Simulation summary

Formula, Space group, System, Theory, Remark, Work function [eV]
(100)-oriented orthorhombic ZrAuAl2 surface, Cmcm, 10.2 Å thick film, HSE, -, 4.4
Cu6Zn5Al, Cmmm, "(010) surface, 6.3 Å film", HSE, -, 4.6
NbNi2Al3, P4/mmm, "(110) surface, 4.0 Å film", r²SCAN, -, 4.4
YCoRuGe2, I-4m2, "(100) surface, 6.1 Å film", r²SCAN, -, 4.3
VSnO2, R-3m, "(11-20) surface, 6.1 Å film", GGA-PBEsol, "doubtful: the cells may be in different spin or electronic states, so their differences needn't come from the stated change", 4.1
(010)-oriented monoclinic Sc6Se2S3 surface, C2/m, 5.5 Å thick film, r²SCAN, -, 3.4
(100)-oriented tetragonal NbMo surface, P4/nmm, 9.0 Å thick film, vdW-DF3-opt2, -, 4.7
NbW2Mo, -, "(010)-cut slab, ca. 9 Å thick, in the ordered crystal's own setting, outermost Mo sites occupied by Ta", HSE, -, 4.8
(001)-oriented cubic BaIrGe surface, P213, 10.1 Å thick film, HSE, -, 2.7
(100)-oriented tetragonal CaMgGa2Al surface, I-4m2, 4.2 Å thick film, GGA-PBEsol, -, 3.5
(100)-oriented orthorhombic BaIrAs2 surface, Cmcm, 11.5 Å thick film, HSE12, -, 3.4
(0001)-oriented trigonal Pt2NiCu9 surface, P-3m1, 18.8 Å thick film, HSE, -, 4.8
(100)-oriented monoclinic V5Pd surface, C2/m, 8.9 Å thick film, r²SCAN, -, 4.0
TiRh5, Cmmm, "(100) surface, 5.7 Å film", GGA-PBEsol, -, 4.8
(110)-oriented tetragonal Sc5AuAl4 surface, P4/mmm, 9.5 Å thick film, HSEsol, -, 3.7
(001)-oriented orthorhombic Sc6Ru5Sn surface, Immm, 13.5 Å thick film, HSE, -, 3.9
MgHfZn, -, "(100) film, about 8 Å thick, with Ca for the outermost Mg", GGA-PBEsol, -, 3.3
(110)-oriented tetragonal TaRuO4 surface, I41md, 7.2 Å thick film, GGA-PBEsol, -, 6.2
(110)-oriented tetragonal InAu2Sb surface, P4/mmm, 5.6 Å thick film, HSE, -, 4.3
TaNbCrRu, P4mm, "(110) surface, 6.6 Å film", HSE, -, 4.4
Sc3Ga4Ge2, P-62m, "(10-10) surface, 17.8 Å film", r2SCAN+SOC, -, 3.6
(110)-oriented tetragonal Au4Ag4Sn surface, I4/mmm, 12.6 Å thick film, GGA-PBEsol, -, 4.7
(101)-oriented tetragonal Pd2Ge surface, I4/mmm, 13.3 Å thick film, DFT-LDA, -, 4.9
(10-10)-oriented trigonal Hf4In2BN surface, P-3m1, 14.4 Å thick film, GGA-PBEsol, -, 3.8